First-principles data

Task: estimate the DFT-r2SCAN result for potassium nitrite in #8.
Answer: mean Bader charge (K) 0.89 e, mean Bader charge (N) 0.47 e and mean Bader charge (O) -0.68 e

Q: What does r²SCAN+rVV10 give for Ba3CaBi6Se13 in #11?
A: The mean Bader charge (Ba) is 1.46 e, the mean Bader charge (Ca) is 1.50 e, the mean Bader charge (Bi) is 1.13 e and the mean Bader charge (Se) is -0.98 e.

Q: What does r²SCAN+rVV10 give for ZnTi2Sn2O7 in C2/c?
A: The mean Bader charge (Zn) is 1.34 e, the mean Bader charge (Ti) is 2.22 e, the mean Bader charge (Sn) is 1.44 e and the mean Bader charge (O) is -1.24 e.

Q: What does DFT-r2SCAN give for HfCoIn5 in #123?
A: The mean Bader charge (Hf) is 1.20 e, the mean Bader charge (Co) is -0.46 e and the mean Bader charge (In) is -0.15 e.

Q: What does DFT-r2SCAN give for Ba2Pt4CuZn3 in #115?
A: The mean Bader charge (Ba) is 1.31 e, the mean Bader charge (Pt) is -0.97 e, the mean Bader charge (Cu) is 0.12 e and the mean Bader charge (Zn) is 0.38 e.

Task: estimate the r²SCAN+rVV10 result for Li(H2SO4)3(HSO4) in #1.
Answer: mean Bader charge (Li) 0.93 e, mean Bader charge (H) 0.68 e, mean Bader charge (S) 4.07 e and mean Bader charge (O) -1.37 e

Task: estimate the r²SCAN+rVV10 result for C14H11NO4 in #15.
Answer: mean Bader charge (C) 0.28 e, mean Bader charge (H) 0.22 e, mean Bader charge (O) -1.24 e and mean Bader charge (N) -1.34 e

Q: What does r²SCAN+rVV10 give for Rb7K5O6 in #38?
A: The mean Bader charge (Rb) is 0.74 e, the mean Bader charge (K) is 0.76 e and the mean Bader charge (O) is -1.50 e.

Q: What does DFT-r2SCAN give for HfMnAu6 in #12?
A: The mean Bader charge (Hf) is 1.95 e, the mean Bader charge (Mn) is 1.07 e and the mean Bader charge (Au) is -0.50 e.

Task: estimate the DFT-r2SCAN result for BaTiOF4 in Pbcm.
Answer: mean Bader charge (Ba) 1.76 e, mean Bader charge (Ti) 2.45 e, mean Bader charge (O) -1.17 e and mean Bader charge (F) -0.76 e

Q: What does DFT-r2SCAN give for Ta3SiC in #63?
A: The mean Bader charge (Ta) is 1.14 e, the mean Bader charge (Si) is -1.43 e and the mean Bader charge (C) is -2.00 e.

Task: estimate the DFT-r2SCAN result for Ba5V3O12F apatite.
Answer: mean Bader charge (Ba) 1.65 e, mean Bader charge (V) 2.22 e, mean Bader charge (O) -1.17 e and mean Bader charge (F) -0.86 e

Task: estimate the DFT-r2SCAN result for HfNi9Si2 in #123.
Answer: mean Bader charge (Hf) 1.58 e, mean Bader charge (Ni) -0.27 e and mean Bader charge (Si) 0.42 e

Task: estimate the DFT-r2SCAN result for Ba2AuIn5 in #63.
Answer: mean Bader charge (Ba) 1.24 e, mean Bader charge (Au) -1.12 e and mean Bader charge (In) -0.27 e

Q: What does DFT-r2SCAN give for CaPtBi in #62?
A: The mean Bader charge (Ca) is 1.42 e, the mean Bader charge (Pt) is -1.35 e and the mean Bader charge (Bi) is -0.07 e.

Q: What does r²SCAN+rVV10 give for Ag2(NH3)4SO4 in #114?
A: The mean Bader charge (Ag) is 0.49 e, the mean Bader charge (O) is -1.43 e, the mean Bader charge (N) is -1.20 e, the mean Bader charge (H) is 0.46 e and the mean Bader charge (S) is 4.06 e.

Q: What does r²SCAN+U give for Ba2MnO3 in #15?
A: The mean Bader charge (Ba) is 1.49 e, the mean Bader charge (Mn) is 1.34 e and the mean Bader charge (O) is -1.44 e.

Task: estimate the r²SCAN+rVV10 result for K3BiS3 in #198.
Answer: mean Bader charge (K) 0.81 e, mean Bader charge (Bi) 1.07 e and mean Bader charge (S) -1.16 e

Task: estimate the DFT-r2SCAN result for Cu2InSnS4 in #121.
Answer: mean Bader charge (Cu) 0.54 e, mean Bader charge (In) 1.28 e, mean Bader charge (Sn) 1.20 e and mean Bader charge (S) -0.89 e

Task: estimate the DFT-r2SCAN result for CeYPdSe3 in #63.
Answer: mean Bader charge (Ce) 1.77 e, mean Bader charge (Y) 1.91 e, mean Bader charge (Pd) -0.30 e and mean Bader charge (Se) -1.13 e

Q: What does r²SCAN+rVV10 give for (Br5)(AsF6) in #15?
A: The mean Bader charge (As) is 3.26 e, the mean Bader charge (Br) is 0.19 e and the mean Bader charge (F) is -0.70 e.

Task: estimate the DFT-r2SCAN result for Sr2NiZn4Ga3 in #115.
Answer: mean Bader charge (Sr) 1.37 e, mean Bader charge (Ni) -0.42 e, mean Bader charge (Zn) -0.24 e and mean Bader charge (Ga) -0.45 e

Q: What does r²SCAN+rVV10 give for BaZnSn2S6 in #15?
A: The mean Bader charge (Ba) is 1.55 e, the mean Bader charge (Zn) is 0.96 e, the mean Bader charge (Sn) is 1.64 e and the mean Bader charge (S) is -0.96 e.

Task: estimate the r²SCAN+rVV10 result for C12H23PSe in #2.
Answer: mean Bader charge (C) -0.14 e, mean Bader charge (H) 0.01 e, mean Bader charge (P) 2.01 e and mean Bader charge (Se) -0.58 e